Simulation summary

## AuOsLu2 (space group #225)
PBEsol results
ΔE_f: -0.51 eV atom⁻¹

## CsGeICl2 (space group #8)
DD-r2SCANH with spin-orbit coupling results
computed bandgap: 1.75 eV

## silver chromium diselenide (space group #160)
r2SCAN results
CBM effective mass: 0.52 m0

## Cs2Se2O5 (space group #15)
r2SCAN results
magnetization M: 0.00 μB/atom